Computed values

Crystal, Symmetry, Case, Theory, Remark, Cleavage energy [J/m^2]
Ga2TeSe, P-3m1, "sheet, 3 layers", PBE+D3(BJ), -, 0.31
2H-gallium(II) sulfide, -, "atomically thin sheet, N = 3 layers", PBE+D3, -, 0.26
Ge2CO2, I-4m2, "sheet, 2 layers", SevenNet-0+D3(BJ) (machine-learned potential), -, 0.50
MgSn₅O₆, Pmm2, "atomically thin sheet, N = 2 layers", PBE+D3(BJ), -, 0.50
InGaNSb, Cm, "sheet, 2 layers", rVV10, doubtful, 0.56
γ-InSe, R3m, "sheet, 2 layers", MACE-MPA-0+D3(BJ) (machine-learned potential), -, 0.29
rhombohedral chromium(III) chloride, R3̄, "atomically thin sheet, N = 2 layers", DFT (LDA), -, 0.24
vanadium disulfide (VS₂), R3̄m, "atomically thin sheet, layer number N = 1", PBE+D3(BJ), -, 0.58
graphite (C), P63/mmc, "sheet, 5 layers", rev-vdW-DF2, doubtful, 0.39
BiSbTe₃, R3m, "atomically thin sheet, layer number N = 1", PET-MAD-S 1.6+D3(BJ) (machine-learned potential), -, 0.35
GaSe, P-6m2, "sheet, 1 layer", PET-OMat-S+D3(BJ) (machine-learned potential), -, 0.30
BiSbS₃, R3m, "atomically thin sheet, layer number N = 1", PET-OMat-S+D3(BJ) (machine-learned potential), -, 0.32
α-tin monoxide, P4/nmm, "atomically thin sheet, layer number N = 1", PBE+D3(BJ), -, 0.56
Sb2Se3, Pnma, "sheet, 2 layers", PET-OMat-S+D3(BJ) (machine-learned potential), -, 0.53
Ge₂SSe, P2₁/m, "atomically thin sheet, layer number N = 1", rVV10, -, 0.52
WMoSe₄, C2/m, "atomically thin sheet, N = 2 layers", PET-OMat-S+D3(BJ) (machine-learned potential), -, 0.57
Li₃AlGa₂S₆, C2, "atomically thin sheet, layer number N = 1", r2SCAN+D3(BJ)-ATM, -, 0.24
boron nitride (BN), P6̄m2, "atomically thin sheet, N = 2 layers", DFT (LDA), -, 0.16
ReSTe, R3m, "atomically thin sheet, layer number N = 1", PBE+D3(BJ), -, 0.63
HfZrS₄, C2/m, "atomically thin sheet, layer number N = 1", PBE+D3(BJ), -, 0.40
claudetite (arsenic(III) oxide), P2₁/c, "atomically thin sheet, N = 2 layers", MACE-MPA-0+D3(BJ) (machine-learned potential), -, 0.44
Sn₂SSe₃, Pm, "atomically thin sheet, N = 2 layers", PBE+D3, -, 0.34
In₂TeSe, Cm, "atomically thin sheet, layer number N = 1", PBE+D3(BJ), -, 0.30
MoSeTe, R3m, "sheet, 2 layers", PET-OMAD-S+D3(BJ) (machine-learned potential), -, 1.03
Mo₂S₃Se, C2/m, "atomically thin sheet, layer number N = 1", MACE-MPA-0+D3(BJ) (machine-learned potential), -, 0.54
PbSiN₂, P3m1, "atomically thin sheet, N = 2 layers", PBE+D3(BJ), -, 0.57
ZrSnS₄, P2/m, "atomically thin sheet, N = 2 layers", PBE+D3(BJ), -, 0.37
PbSiAs₂, R3m, "atomically thin sheet, N = 3 layers", SevenNet-0+D3(BJ) (machine-learned potential), -, 0.37
W2S3Se, Cm, "sheet, 1 layer", PBE+D3(BJ), -, 0.56
2H-niobium disulfide, -, "atomically thin sheet, N = 4 layers", PBE+D3(BJ), -, 0.55
W₄SSe₇, Cm, "atomically thin sheet, N = 2 layers", SevenNet-l3i5+D3(BJ) (machine-learned potential), -, 0.59
InGaSe2, Pm, "sheet, 2 layers", PBE+D3(BJ), -, 0.32